DFT results

Within GGA-PBEsol, LiCdPO4 (No. 82) is found to have an elastic stiffness constant C13 of 52.53 GPa, an elastic stiffness constant C33 of 73.93 GPa, an elastic stiffness constant C44 of 26.50 GPa, a Poisson's ratio from the Hill-averaged bulk and shear moduli of 0.348, a longitudinal wave velocity of the polycrystalline aggregate of 4.790 km s⁻¹ and an isotropic aggregate VS of 2.314 km s⁻¹.

Within GGA-PBEsol, ScAgGa (No. 187) is found to have an elastic stiffness constant C13 of 56.91 GPa, an elastic stiffness constant C33 of 118.9 GPa, an elastic stiffness constant C44 of 45.57 GPa, a free-carrier plasma energy averaged over all directions of 5.159 eV, an in-plane Drude plasma frequency of 4.123 eV and an unscreened plasma frequency along c of 6.772 eV.

MnCo4 (No. 87) was studied in GGA-PBEsol (remark: doubtful), where its elastic stiffness constant C13 equals 146.2 GPa, its elastic stiffness constant C33 equals 315.2 GPa, its elastic stiffness constant C44 equals 201.3 GPa, its highest Gamma-point phonon wavenumber of the calculated cell equals 255.1 1/cm, its largest atomic spin magnetic moment equals 1.833 μ_B and its Poisson's ratio from the Hill-averaged bulk and shear moduli equals 0.219.

Within GGA-PBEsol, CsRhSe2 (No. 164) is found to have an elastic stiffness constant C13 of 34.21 GPa, an elastic stiffness constant C33 of 98.27 GPa, an elastic stiffness constant C44 of 27.65 GPa, a Poisson's ratio from the Hill-averaged bulk and shear moduli of 0.277, a longitudinal wave velocity of the polycrystalline aggregate of 3.905 km s⁻¹ and an isotropic aggregate VS of 2.169 km s⁻¹.

Within HSE06, TiCu2Si (P4/mmm) (remark: doubtful: it relaxed to a cell whose proportions differ from the given one's by over 8%) is found to have an elastic stiffness constant C13 of 93.11 GPa, an elastic stiffness constant C33 of 169.4 GPa, an elastic stiffness constant C44 of 70.45 GPa, a Poisson's ratio from the Hill-averaged bulk and shear moduli of 0.313, a longitudinal wave velocity of the polycrystalline aggregate of 5.852 km s⁻¹ and an isotropic aggregate VS of 3.053 km s⁻¹.

Within GGA-PBEsol, ordered Cs0.5Rb0.5MgSb (No. 99) is found to have an elastic stiffness constant C13 of 12.02 GPa, an elastic stiffness constant C33 of 26.40 GPa, an elastic stiffness constant C44 of 8.40 GPa, a Poisson's ratio from the Hill-averaged bulk and shear moduli of 0.241, a longitudinal wave velocity of the polycrystalline aggregate of 3.011 km s⁻¹ and an isotropic aggregate VS of 1.758 km s⁻¹.

Within GGA-PBEsol, RbKSeS (P3m1) is found to have an elastic stiffness constant C13 of 8.00 GPa, an elastic stiffness constant C33 of 22.47 GPa, an elastic stiffness constant C44 of 10.03 GPa, a Poisson's ratio from the Hill-averaged bulk and shear moduli of 0.266, a longitudinal wave velocity of the polycrystalline aggregate of 3.179 km s⁻¹ and an isotropic aggregate VS of 1.794 km s⁻¹.

Within HSE06, VMo3 (P4/mmm) is found to have an elastic stiffness constant C13 of 154.3 GPa, an elastic stiffness constant C33 of 510.3 GPa, an elastic stiffness constant C44 of 93.92 GPa, a Poisson's ratio from the Hill-averaged bulk and shear moduli of 0.308, a longitudinal wave velocity of the polycrystalline aggregate of 6.739 km s⁻¹ and an isotropic aggregate VS of 3.552 km s⁻¹.

LaSbO3 (No. 160) was studied in GGA-PBEsol, where its elastic stiffness constant C13 equals 36.47 GPa, its elastic stiffness constant C33 equals 34.70 GPa, its elastic stiffness constant C44 equals 11.51 GPa, its Poisson's ratio from the Hill-averaged bulk and shear moduli equals 0.373, its longitudinal wave velocity of the polycrystalline aggregate equals 3.711 km s⁻¹ and its isotropic aggregate VS equals 1.669 km s⁻¹.

Within GGA-PBEsol, ZrPd2Au (No. 139) is found to have an elastic stiffness constant C13 of 147.9 GPa, an elastic stiffness constant C33 of 273.1 GPa, an elastic stiffness constant C44 of 94.29 GPa, a free-carrier plasma energy averaged over all directions of 4.500 eV, an in-plane Drude plasma frequency of 4.577 eV and an unscreened plasma frequency along c of 4.341 eV.

Nb2VRh (No. 123) was studied in GGA-PBEsol, where its elastic stiffness constant C13 equals 169.0 GPa, its elastic stiffness constant C33 equals 319.7 GPa, its elastic stiffness constant C44 equals 46.01 GPa, its Poisson's ratio from the Hill-averaged bulk and shear moduli equals 0.393, its longitudinal wave velocity of the polycrystalline aggregate equals 5.567 km s⁻¹ and its isotropic aggregate VS equals 2.336 km s⁻¹.

Within GGA-PBEsol, BaScPdCd (No. 160) is found to have an elastic stiffness constant C13 of 22.36 GPa, an elastic stiffness constant C33 of 41.65 GPa, an elastic stiffness constant C44 of 12.74 GPa, a Poisson's ratio from the Hill-averaged bulk and shear moduli of 0.308, a longitudinal wave velocity of the polycrystalline aggregate of 3.203 km s⁻¹ and an isotropic aggregate VS of 1.688 km s⁻¹.

Within HSE06, ordered ZnS0.2Te0.8 (No. 82) is found to have an elastic stiffness constant C13 of 40.42 GPa, an elastic stiffness constant C33 of 74.18 GPa, an elastic stiffness constant C44 of 34.44 GPa, a Poisson's ratio from the Hill-averaged bulk and shear moduli of 0.285, a longitudinal wave velocity of the polycrystalline aggregate of 4.015 km s⁻¹ and an isotropic aggregate VS of 2.201 km s⁻¹.

Within GGA-PBEsol, ordered Na0.5Li0.5O (No. 194) is found to have an elastic stiffness constant C13 of 26.17 GPa, an elastic stiffness constant C33 of 137.3 GPa, an elastic stiffness constant C44 of 31.48 GPa, a Poisson's ratio from the Hill-averaged bulk and shear moduli of 0.237, a longitudinal wave velocity of the polycrystalline aggregate of 6.821 km s⁻¹ and an isotropic aggregate VS of 4.004 km s⁻¹.

BaRhSi2 (No. 166) was studied in GGA-PBEsol, where its elastic stiffness constant C13 equals 45.97 GPa, its elastic stiffness constant C33 equals 115.9 GPa, its elastic stiffness constant C44 equals 43.20 GPa, its free-carrier plasma energy averaged over all directions equals 4.463 eV, its in-plane Drude plasma frequency equals 5.016 eV and its unscreened plasma frequency along c equals 3.068 eV.

Within HSE06, RbBiIn2Cl6 (No. 146) is found to have an elastic stiffness constant C13 of 8.92 GPa, an elastic stiffness constant C33 of 11.55 GPa, an elastic stiffness constant C44 of 4.25 GPa, a Poisson's ratio from the Hill-averaged bulk and shear moduli of 0.421, a longitudinal wave velocity of the polycrystalline aggregate of 2.076 km s⁻¹ and an isotropic aggregate VS of 0.765 km s⁻¹.

BaMg2As2O8 (No. 148) was studied in GGA-PBEsol, where its elastic stiffness constant C13 equals 33.57 GPa, its elastic stiffness constant C33 equals 52.55 GPa, its elastic stiffness constant C44 equals 42.19 GPa, its Poisson's ratio from the Hill-averaged bulk and shear moduli equals 0.213, its longitudinal wave velocity of the polycrystalline aggregate equals 5.112 km s⁻¹ and its isotropic aggregate VS equals 3.088 km s⁻¹.

Within HSE06, MgScTa (P3m1) is found to have an elastic stiffness constant C13 of 22.15 GPa, an elastic stiffness constant C33 of 192.5 GPa, an elastic stiffness constant C44 of 38.38 GPa, a Poisson's ratio from the Hill-averaged bulk and shear moduli of 0.284, a longitudinal wave velocity of the polycrystalline aggregate of 4.675 km s⁻¹ and an isotropic aggregate VS of 2.567 km s⁻¹.

Within GGA-PBEsol, Sr2GaO3H (I4mm) is found to have an elastic stiffness constant C13 of 65.21 GPa, an elastic stiffness constant C33 of 140.8 GPa, an elastic stiffness constant C44 of 50.07 GPa, a Poisson's ratio from the Hill-averaged bulk and shear moduli of 0.270, a longitudinal wave velocity of the polycrystalline aggregate of 5.786 km s⁻¹ and an isotropic aggregate VS of 3.247 km s⁻¹.

Sc2TiMnAu8 (No. 139) was studied in GGA-PBEsol, where its elastic stiffness constant C13 equals 114.9 GPa, its elastic stiffness constant C33 equals 264.1 GPa, its elastic stiffness constant C44 equals 63.43 GPa, its largest atomic spin magnetic moment equals 4.031 μ_B, its Poisson's ratio from the Hill-averaged bulk and shear moduli equals 0.360 and its longitudinal wave velocity of the polycrystalline aggregate equals 3.838 km s⁻¹.

SrCa2Zn (No. 123) was studied in HSE12s, where its elastic stiffness constant C13 equals 12.71 GPa, its elastic stiffness constant C33 equals 31.10 GPa, its elastic stiffness constant C44 equals 12.34 GPa, its Poisson's ratio from the Hill-averaged bulk and shear moduli equals 0.245, its longitudinal wave velocity of the polycrystalline aggregate equals 3.671 km s⁻¹ and its isotropic aggregate VS equals 2.134 km s⁻¹.

Sc2Se2Te (No. 166) was studied in LDA, where its elastic stiffness constant C13 equals 14.35 GPa, its elastic stiffness constant C33 equals 45.23 GPa, its elastic stiffness constant C44 equals 9.47 GPa and its Poisson's ratio from the Hill-averaged bulk and shear moduli equals 0.269.

Within PBEsol+D3(BJ)-ATM, RbKNa2Se2 (P4mm) is found to have an elastic stiffness constant C13 of 19.17 GPa, an elastic stiffness constant C33 of 39.84 GPa, an elastic stiffness constant C44 of 10.38 GPa, a Poisson's ratio from the Hill-averaged bulk and shear moduli of 0.286, a longitudinal wave velocity of the polycrystalline aggregate of 3.572 km s⁻¹ and an isotropic aggregate VS of 1.955 km s⁻¹.

RbNaCdS2 (No. 119) was studied in GGA-PBEsol, where its elastic stiffness constant C13 equals 10.83 GPa, its elastic stiffness constant C33 equals 35.16 GPa, its elastic stiffness constant C44 equals 3.01 GPa and its Poisson's ratio from the Hill-averaged bulk and shear moduli equals 0.327.